α-cristobalite SiO2(101) surface with 4.9 single silanol groups per nm², band of the O-H stretch of OH bonded to Hf and Si (one mode per cell) at the reacting site before the step Hf-O-H* + Hf(NMe2)4 → Hf-O-Hf(NMe2)3* + HNMe2 (earlier: HfCl4 binds at O-H and loses Cl as HCl, then H2O replaces the grafted group's Cl with OH, releasing HCl (three times)), cell covering 1.6 square nanometres
functional: r2SCAN+rVV10
remark: not checked against measurements
absolute IR intensity A per cell (E-field perpendicular to the surface): 15 km/mol